We ran PBEsol on tetragonal Mg₂GaVP₄ (I4̄) (+2% (100) biaxial strain, out-of-plane dimension fixed) (remark: without LO-TO splitting) and found that its ω_max(Γ) is 403 cm^-1.
We ran PET-OMat-S (machine-learned potential) on orthorhombic aluminum dichloride (AlCl₂) (Pnna) (using the GaCl₂ cell parameters) (remark: without LO-TO splitting) and found that its ω_max(Γ) is 498 cm^-1.
When trigonal InGa₃Sb₄ (P3m1) is calculated with PBE (remark: without LO-TO splitting), the ω_max(Γ) is 230 cm^-1.
We ran LDA on α-Ti (P63/mmc) (+0.75% uniaxial strain along [0001]) (remark: without LO-TO splitting) and found that its ω_max(Γ) is 203 cm^-1.
When rhombohedral SnGeS₂ (R3m) is calculated with PBE (remark: without LO-TO splitting), the ω_max(Γ) is 240 cm^-1.
We ran PET-OMat-S (machine-learned potential) on orthorhombic Hf₄NbN₅ (Immm) (remark: without LO-TO splitting) and found that its ω_max(Γ) is 529 cm^-1.
When orthorhombic W₂VSi₆ (Fmmm) is calculated with SevenNet-0 (machine-learned potential) (remark: without LO-TO splitting), the ω_max(Γ) is 372 cm^-1.
We ran PET-OMat-S (machine-learned potential) on InGaPAs (R3m) (remark: without LO-TO splitting) and found that its ω_max(Γ) is 326 cm^-1.